r2SCAN+U, with Pr³⁺ and U = 5 eV run on LaPr2BiO4I4 (P4mm), U: 5, valence: 3, element: Pr finished: position of the highest filled 4f level by r2SCAN+U = -2.7 eV, position of the lowest empty 4f level by r2SCAN+U = 3.1 eV